DFT results

Q: What does r²SCAN give for interstitial Al in c-Zr3N4 (I-43d) (remark: may include the filling of a band)?
A: The E_bind (single Al interstitial) is -5.54 eV and the voltage on addition of one Al atom is -1.85 V.

Q: What does r²SCAN give for interstitial Al in Sm2TmSi2 (P4/mbm) (remark: 4f moments left out)?
A: The E_bind (single Al interstitial) is -2.31 eV, the voltage on addition of one Al atom is -0.77 V, the relaxation volume of one Al interstitial is 14.7 Å3 and the change in the cell's net magnetic moment due to a single aluminum interstitial is -5.23 μ_B.

Q: What does r²SCAN give for interstitial Al in alpha-diplatinum silicide?
A: The E_bind (single Al interstitial) is -0.55 eV, the voltage on addition of one Al atom is -0.18 V, the relaxation volume of one Al interstitial is 11.6 Å3 and the change in the cell's net magnetic moment due to a single aluminum interstitial is 0.00 μ_B.

Q: What does r²SCAN give for interstitial Al in lead dioxide (PbO2) (Pnma) (remark: for that concentration alone, with the framework broken)?
A: The E_bind (single Al interstitial) is 6.78 eV.

Task: estimate the r²SCAN result for interstitial Al in MgGa2GeN4 (I-42m) (remark: with one Ge atom pushed out of its site, with the framework broken).
Answer: E_bind (single Al interstitial) -5.23 eV

Q: What does r²SCAN give for interstitial Al in MgPt5 (Cmmm)?
A: The E_bind (single Al interstitial) is -1.06 eV, the voltage on addition of one Al atom is -0.35 V, the relaxation volume of one Al interstitial is 22.0 Å3 and the change in the cell's net magnetic moment due to a single aluminum interstitial is 0.00 μ_B.

Task: estimate the r²SCAN result for interstitial Al in silica (SiO2) (C2/m).
Answer: E_bind (single Al interstitial) -3.26 eV, voltage on addition of one Al atom -1.09 V, relaxation volume of one Al interstitial -23.5 Å3 and change in the cell's net magnetic moment due to a single aluminum interstitial 1 μ_B

Task: estimate the revTPSS result for interstitial Al in monoclinic Pt3Si.
Answer: E_bind (single Al interstitial) -1.63 eV, voltage on addition of one Al atom -0.54 V, relaxation volume of one Al interstitial 22.1 Å3 and change in the cell's net magnetic moment due to a single aluminum interstitial 0.00 μ_B